We ran r2SCAN+rVV10 on CaCdGa (space group #62) and found that its bulk modulus is 52 GPa.

We ran r2SCAN on Li2SiO3 (space group #36) and found that its computed band gap is 6.07 eV.

When Mg8Mn3O11 (space group #166) is calculated with r2SCAN, the shear modulus is 108 GPa and the Young's modulus is 265 GPa.

When the (11-20) surface plane of CuPt-ordered InGaP2 is calculated with r2SCAN, the ionization energy is 5.41 eV.